{"formula": "CuSO₃", "sg": "#12", "case": "neutral copper-site vacancy (V(Cu)), 30-atom cell, from the pure elements", "xc": "rVV10", "formation energy [eV]": 1.51}
{"formula": "Ca₄Pt₃ (0001)", "sg": "#166", "case": "7.9 Å film", "xc": "HSE06", "calculated band gap [eV]": 0.00}
{"formula": "Hf₃Cu₄Si₄", "sg": "#71", "xc": "PET-OMAD-S (machine-learned potential)", "volume [Å³/atom]": 14.3}
{"formula": "RbTlS", "sg": "P3m1", "case": "I substituting for S, 1 in 9", "xc": "HSE06", "remark": "doubtful", "substitution energy [eV]": 0.64}
{"formula": "vanadium dioxide(R)", "case": "(110) facet, 6.4 Å film", "xc": "SevenNet-l3i5 (machine-learned potential)", "surface energy [J/m2]": 0.48}
{"formula": "β-germanium(IV) nitride", "sg": "#176", "case": "substitutional selenium impurity at the germanium site (Se(Ge)), 1 in 18", "xc": "MS0", "remark": "doubtful: it includes the strain energy of another functional's geometry", "substitution energy [eV]": 5.50}
{"formula": "CaIrNiP₂ (100)", "sg": "#119", "case": "3.9 Å film", "xc": "optB88-vdW", "density of states within about 0.2 eV of the Fermi level [states/eV per atom]": 0.666}
{"formula": "trinickel phosphide (001)", "sg": "#63", "case": "6.6 Å film", "expt.": "bulk Ni3P (I-4): band gap = 0 eV (a metal, no gap)", "xc": "HSE06", "calculated band gap [eV]": 0.00}
{"formula": "HfTiN", "sg": "P3m1", "case": "(11-20) surface, 15.5 Å film", "xc": "PET-OMat-S (machine-learned potential)", "surface energy [J/m2]": 2.07}
{"formula": "CaAlGeO₄F", "sg": "#15", "xc": "PBEsol", "bulk modulus [GPa]": 116}
{"formula": "MoNiCu₂", "sg": "#99", "xc": "PET-OMat-S (machine-learned potential)", "bulk modulus [GPa]": 177}
{"formula": "MgHf₄Zr₅", "sg": "#123", "xc": "r2SCAN+rVV10+SOC", "calculated band gap [eV]": 0.00}